DFT results

* InGaAlAs3 (P3m1): GGA-PBE formation energy -0.3 eV per atom